Calculated properties

| Formula | Case | Theory | Remark | Binding energy of H (positive for bound) referenced to the H interstitial 7.0 Å deep in 4H-SiC, E$_F$ at the valence-band maximum of 4H-SiC [eV] | Binding energy (positive if bound) relative to interstitial H 7.0 Å into the 4H-SiC, Fermi level at mid-gap of 4H-SiC [eV] | Hydrogen binding energy (> 0 if bound) relative to the interstitial 7.0 Å within 4H-SiC, E$_F$ at the CBM of 4H-SiC [eV] |
|---|---|---|---|---|---|---|
| substitutional Al on the Si site with added H near the SiO$_2$/4H-SiC{0001} interface | interface 1 (SiO$_2$ on the silicon face, (0001), of 4H-SiC), 0.6 Å into the 4H-SiC | HSE06 | one site in one model; its depth differs with its charge; not checked against measurements | 2.10 | 2.38 | -0.30 |